Crystal	Space group	Theory	Bulk modulus [GPa]
RuSeTe	#198	r2SCAN+rVV10	137